DFT results

We ran DFT (r2SCAN) on tetragonal ordered Ge₀.₅Si₀.₅C in P4̄m2 (+2.4% (001) biaxial strain, out-of-plane dimension fixed) and found that its mean distance to the nearest neighbour is 1.945 Å, its shortest distance from Si to its first shell of neighbours is 1.927 Å and its longest distance from Si to its first shell of neighbours is 1.927 Å.
When trigonal In₂Ga₂NSb₃ in P3m1 (under +1.2% shear between [112̄0] and [0001]) is calculated with DFT (r2SCAN), the mean distance to the nearest neighbour is 2.475 Å, the shortest distance from In to its first shell of neighbours is 2.144 Å and the longest distance from In to its first shell of neighbours is 2.476 Å.
We ran DFT (r2SCAN) on hexagonal Mg₂CoSn in P6₃/mmc (+2% axial strain along [112̄0] at fixed cross-section) and found that its mean distance to the nearest neighbour is 2.686 Å, its shortest distance from Co to its first shell of neighbours is 2.546 Å and its longest distance from Co to its first shell of neighbours is 2.991 Å.
We ran DFT (r2SCAN) on orthorhombic WRuAl₂ in Amm2 (cell parameters taken from WRuIr₂) and found that its mean distance to the nearest neighbour is 2.683 Å and its mean distance from the Al site to its 12 nearest neighbours is 2.722 Å.
We ran DFT (r2SCAN) on monoclinic scandium disilicate (Sc₂Si₂O₇) in P2₁/c (cell parameters taken from Y₂Si₂O₇) and found that its mean distance to the nearest neighbour is 1.725 Å and its mean distance from the Sc site to its 6 nearest neighbours is 2.236 Å.
We ran DFT (r2SCAN) on Y2CrN in R-3m (+3% biaxial strain in the (0001) plane, other dimensions held) and found that its mean distance to the nearest neighbour is 2.672 Å, its shortest distance from Cr to its first shell of neighbours is 3.330 Å and its longest distance from Cr to its first shell of neighbours is 3.553 Å.
When tetragonal Ba₄Hg in I4/m (cell parameters taken from Ba₄Zn) is calculated with DFT (r2SCAN), the mean distance to the nearest neighbour is 3.533 Å and the mean distance from the Hg site to its 8 nearest neighbours is 3.533 Å.
We ran DFT (r2SCAN) on tetragonal RhIr₂ in I4/mmm (cell parameters taken from RhCu₂) and found that its mean distance to the nearest neighbour is 2.570 Å and its mean distance from the Ir site to its 12 nearest neighbours is 2.594 Å.
We ran DFT (r2SCAN) on zinc-blende HgSe in F-43m (-3% biaxial strain in the (111) plane, other dimensions held) and found that its mean distance to the nearest neighbour is 2.620 Å, its shortest distance from Hg to its first shell of neighbours is 2.620 Å and its longest distance from Hg to its first shell of neighbours is 2.632 Å.
When InAl2NAs2 in Cm (on the lattice of InAl2NSb2) is calculated with DFT (r2SCAN), the mean distance to the nearest neighbour is 2.242 Å and the mean distance from the As site to its first shell of neighbours is 2.815 Å.
We ran HSE06+D3 on 2H-WS2 in P63/mmc (+6.75% shear strain between [0001] and [1-100]) and found that its mean distance to the nearest neighbour is 2.390 Å, its shortest distance from S to its first shell of neighbours is 2.390 Å and its longest distance from S to its first shell of neighbours is 2.392 Å.
We ran DFT (r2SCAN) on tetragonal ordered HgS₀.₈Se₀.₂ in I4/mmm (cell parameters taken from Pb₅S₄Se) and found that its mean distance to the nearest neighbour is 2.677 Å and its mean distance from the Hg site to its 6 nearest neighbours is 3.010 Å.
We ran DFT (r2SCAN) on tetragonal Ti₄MoAl in P4/mmm (cell parameters taken from V₄MoAl) and found that its mean distance to the nearest neighbour is 2.611 Å and its mean distance from the Ti site to its 14 nearest neighbours is 2.800 Å.
When SrZnO2 in Cmcm (on the lattice of BaZnO2) is calculated with hybrid DFT (HSE06), the mean distance to the nearest neighbour is 2.195 Å and the mean distance from the Sr site to its 6 nearest neighbours is 2.719 Å.
When Ba2Ca2SiGeSe8 in Pm (on the lattice of Ba2Ca2SiGeS8) is calculated with hybrid DFT (HSE06), the mean distance to the nearest neighbour is 2.477 Å and the mean distance from the Se site to its first shell of neighbours is 2.276 Å.
When orthorhombic Mo₅Pt in Cmmm (cell parameters taken from V₅Pt) is calculated with DFT-PBEsol, the mean distance to the nearest neighbour is 2.520 Å and the mean distance from the Mo site to its first shell of neighbours is 2.726 Å.
When MgHf3N4 in Pm-3m (+3.6% shear strain between [001] and [110]) is calculated with DFT (r2SCAN), the mean distance to the nearest neighbour is 2.243 Å, the shortest distance from N to its first shell of neighbours is 2.243 Å and the longest distance from N to its first shell of neighbours is 2.243 Å.
When Zr2MoRh in P4/mmm (on the lattice of Zr2MoAg) is calculated with DFT (r2SCAN), the mean distance to the nearest neighbour is 2.931 Å and the mean distance from the Rh site to its 14 nearest neighbours is 3.132 Å.
We ran DFT (r2SCAN) on tetragonal Ga₂S₂Se in I4₁md (remark: doubtful: two programs disagree under PBEsol) and found that its mean distance to the nearest neighbour is 2.302 Å.
We ran DFT-PBEsol on tetragonal CuMnAs in P4/nmm (-3% (001) biaxial strain, out-of-plane dimension fixed) (remark: not the ground state) and found that its mean distance to the nearest neighbour is 2.351 Å, its shortest distance from Cu to its first shell of neighbours is 2.428 Å and its longest distance from Cu to its first shell of neighbours is 2.476 Å.
When LaTaO4 in C2/m (on the lattice of LuTaO4) is calculated with DFT (r2SCAN), the mean distance to the nearest neighbour is 1.942 Å and the mean distance from the La site to its 6 nearest neighbours is 2.324 Å.
When trigonal ordered Hf₀.₅Ti₀.₅SnC₂ in P3m1 (-3% (112̄0) biaxial strain, out-of-plane dimension fixed) is calculated with DFT (r2SCAN), the mean distance to the nearest neighbour is 2.078 Å, the shortest distance from Hf to its first shell of neighbours is 2.113 Å and the longest distance from Hf to its first shell of neighbours is 2.126 Å.
When tetragonal ordered Ga₀.₅Al₀.₅P in P4̄m2 (under +6.75% shear between [100] and [001]) is calculated with DFT (r2SCAN), the mean distance to the nearest neighbour is 2.334 Å, the shortest distance from Ga to its first shell of neighbours is 2.337 Å and the longest distance from Ga to its first shell of neighbours is 2.403 Å.
We ran DFT (r2SCAN) on rhombohedral Al₃B₂P₃Sb₂ in R3m (cell parameters taken from Al₃B₂P₃As₂) and found that its mean distance to the nearest neighbour is 2.170 Å.
We ran DFT (r2SCAN) on monoclinic magnesium pyrovanadate (Mg₂V₂O₇) in C2/m (cell parameters taken from Cd₂V₂O₇) and found that its mean distance to the nearest neighbour is 1.807 Å and its mean distance from the Mg site to its 6 nearest neighbours is 2.277 Å.
When monoclinic LaGaZn in C2/m (cell parameters taken from LaGaAl) is calculated with DFT (r2SCAN), the mean distance to the nearest neighbour is 2.776 Å and the mean distance from the Zn site to its 4 nearest neighbours is 2.609 Å.
We ran DFT-PBEsol on monoclinic CuSn₂ in C2/m (cell parameters taken from AgSn₂) and found that its mean distance to the nearest neighbour is 2.912 Å and its mean distance from the Cu site to its 10 nearest neighbours is 2.935 Å.
We ran DFT (r2SCAN) on tetragonal MgLuY in I4mm (cell parameters taken from MgLaY) and found that its mean distance to the nearest neighbour is 3.368 Å and its mean distance from the Lu site to its 14 nearest neighbours is 3.702 Å.
When BiAlO3 in Cm (on the lattice of BiGaO3) is calculated with hybrid DFT (HSE06), the mean distance to the nearest neighbour is 1.919 Å and the mean distance from the Al site to its 5 nearest neighbours is 1.909 Å.
When ZrAg5Ga in P4/mmm (on the lattice of ZrPd5Ga) is calculated with DFT (r2SCAN), the mean distance to the nearest neighbour is 2.593 Å and the mean distance from the Ag site to its first shell of neighbours is 2.800 Å.
When trigonal Fe₂CoIr₆ in P3̄1m (+4.5% (0001) biaxial strain, out-of-plane dimension fixed) is calculated with DFT-PBEsol, the mean distance to the nearest neighbour is 2.612 Å, the shortest distance from Ir to its first shell of neighbours is 2.611 Å and the longest distance from Ir to its first shell of neighbours is 2.794 Å.
When La3AuGa2 in P4/mmm (-2.25% biaxial strain in the (001) plane, other dimensions held) is calculated with DFT (r2SCAN), the mean distance to the nearest neighbour is 3.210 Å, the shortest distance from Ga to its first shell of neighbours is 3.197 Å and the longest distance from Ga to its first shell of neighbours is 3.247 Å.